DFT results

| Formula | Space group | System | Theory | Remark | Result |
|---|---|---|---|---|---|
| As2PS6 | #162 | - | r2SCAN+rVV10 | - | formation energy from the elements -0.09 eV atom⁻¹ |
| (110)-oriented CuAu5Sn4 surface | #79 | 17.8 Å film | r2SCAN+SOC | - | work function Φ 4.42 eV |
| CsNaC2 | Pbcm | neutral H interstitial, 32-atom cell | PBEsol | doubtful | net spin magnetisation per cell 0.111 Bohr magnetons; highest spin moment of any atom 0.006 Bohr magnetons |
| Pd4SiP | #141 | - | r2SCAN | - | cell volume per atom 15.4 A^3/atom |
| Sc4TeSe | #11 | scandium-site zirconium (11-fold site), 1 in 16 | r2SCAN | - | N(E) within ~0.4 eV of E_F 0.904 states/eV per atom |
| D022 TaPd3 | #139 | - | SOGGA11 | - | N(E) within ~0.4 eV of E_F 0.388 states/eV per atom |
| Cs2VBr6 | #225 | - | WC | - | highest spin moment of any atom 1.201 Bohr magnetons |
| Nb6MnRh | #200 | rhodium-site iridium, 1 in 4 | PBEsol | - | energy of substitution -0.63 eV |